Calculated properties

* acetylacetone (enol) adsorbed on bare Pt(111), coverage 0.94 per nm², intact: rev-vdW-DF2 shortest adsorbate–surface C–Pt distance 2.15 Å